First-principles data

C diffusion along the Σ11 (113)[1-10] symmetric tilt grain boundary in bcc Mo; RPBE (remark: the same calculation in r2SCAN missed its lab check); energy of the substitutional C above the most stable state of C there 1.85 eV; energy of the interstitial C above the most stable state of C there 0.00 eV